Simulation summary

## Y3Au3Bi4 (I-43d)
r2SCAN+rVV10 shifted to the HSE06 gap results
optical absorption coefficient for vertical transitions at a wavelength of 589 nm: 66 per μm
ideal solar cell efficiency for a 0.5 μm thick absorber with direct absorption only: 20.4 %

## PtGeSe (P2₁3)
r2SCAN shifted to the HSE06 gap results
optical absorption coefficient for vertical transitions at a wavelength of 589 nm: 41 per μm
ideal solar cell efficiency for a 0.5 μm thick absorber with direct absorption only: 19.5 %